Computed values

Within N12, tetragonal Na2CdSiSe4 (#121) is found to have an average volume per atom of 23 Å^3/atom.

Within r²SCAN+SOC, rhombohedral Cu5Sn (#155) is found to have an enthalpy of formation of 0.0 eV atom⁻¹.

ZnCdO2 (P4/mmm) (+1.2% uniaxial strain along [001]) was studied in r²SCAN, where its average lateral strain equals -0.412 %.

Within HSE, hexagonal ScCo3B2 (#191) (remark: doubtful: it relaxed to a cell whose proportions differ from the given one's by over 8%) is found to have a DOS within ~0.4 eV of EF of 0.244 states/eV per atom and a maximum phonon frequency at Γ (simulation cell) of 783.3 1/cm.

Within MACE-MPA-0 (machine-learned potential), BeCdZn2Se4 (R3m) is found to have an average volume per atom of 24 Å^3/atom.

monoclinic CrAgTe4 (#10) was studied in PET-OMat-S (machine-learned potential) (remark: not the ground state), where its lowest q = 0 optical phonon frequency ν_opt (minus sign if imaginary) equals 44.97 1/cm.

Within PET-OMat-S (machine-learned potential), cubic ScAgCuIn (#216) (biaxially strained by +1% in the (001) plane) is found to have a lowest q = 0 optical phonon frequency ν_opt (minus sign if imaginary) of 97.57 1/cm.

Within r²SCAN, tetragonal MgZnGeSe4 (#82) (in the ZnCdGeSe4 lattice) is found to have an ε(0) of 8.

Se4O9 (R-3) (-1% biaxial strain in the (0001) plane) was studied in r²SCAN+D3(BJ), where its out-of-plane strain ε⊥ for the (0001) orientation equals 0.407 %.

Ca2ZnNSb (P4/mmm) was studied in r²SCAN, where its a-axis lattice constant equals 4.991 Å, its c-axis length equals 4.022 Å, its density ρ equals 4.662 g/cm^3 and its mean nearest-neighbor separation equals 2.444 Å.

Cs2AcLaSeS3 (Pm) was studied in TM, where its average volume per atom equals 34 Å^3/atom.

Within r²SCAN+D3(BJ), monoclinic Ga2S2Te (#9) is found to have an ε(0) of 10.

Ti3Ru4Cu (R-3m) (on the lattice of Ti3Ru4Al) was studied in HSE, where its DOS within ~0.2 eV of EF equals 0.414 states/eV per atom.

Within GGA-PBEsol, monoclinic Sr5MgSeS5 (#8) is found to have a B0 of 54 GPa.

Within r²SCAN, rhombohedral Zn7Se3Te4 (#160) is found to have a lowest q = 0 optical phonon frequency ν_opt (minus sign if imaginary) of 25.66 1/cm.

tetragonal Rb2BeO2 (#139) was studied in GGA-PBEsol, where its lowest q = 0 optical phonon frequency ν_opt (minus sign if imaginary) equals 58.93 1/cm, its ε∞ (isotropic average) equals 2.715, its mean long-wavelength refractive index equals 1.648 and its signed birefringence (nε − nω) equals 0.023.

TiO2 (Pna21) (-1% uniaxial strain along [010]) was studied in LDA+U, where its strain energy equals 0.228 meV/atom and its uniaxial stress (+ tensile, − compressive) equals -0.296 GPa.

hexagonal Ti4PdInC2 (#187) was studied in SCAN, where its enthalpy of formation equals -0.8 eV atom⁻¹.

Within GGA-PBEsol, cubic Ti3Al (#221) (in the Ti3In lattice) (remark: doubtful) is found to have a ⟨vF⟩ of 1.586 10⁵ m/s.

tetragonal LaMg4Ge3 (#123) was studied in HSE, where its computed bandgap energy equals 0.0 eV.

Within GFN1-xTB (tight binding), orthorhombic Ga3AlPAs3 (#25) (+1.5% [010] uniaxial strain) is found to have an average volume per atom of 23 Å^3/atom.

Within GGA-PBEsol, orthorhombic LuY2N3 (#44) is found to have an enthalpy of formation of -1.6 eV atom⁻¹.

BaNiCu2 (R-3m) was studied in SevenNet-0 (machine-learned potential), where its enthalpy of formation equals 0.0 eV atom⁻¹.

monoclinic Ca2MgSe3 (#9) was studied in GGA-PBEsol, where its average volume per atom equals 31 Å^3/atom.